Calculated properties

Within HSE03, ScZrFeGe₂ (C2/m, #12) is found to have a computed energy band gap of 0.0 eV.
YbNiIn₂ (Cmcm, #63) (-3% uniaxial strain along [010]) was studied in hybrid DFT (HSE06), where its computed energy band gap equals 0.0 eV.
Within evGW0@PBEsol, B₈P₆SbAs (Amm2, #38) (-3.6% uniaxial strain along [001], other dimensions held) is found to have a computed energy band gap of 1.1 eV.
B2 TiRu (Pm3̄m, #221) (-1.5% uniaxial strain along [111]) was studied in HSEsol, where its computed energy band gap equals 0.0 eV. In experiments on unstrained TiRu (B2, Pm-3m), the band gap is 0 eV (a metal, no gap).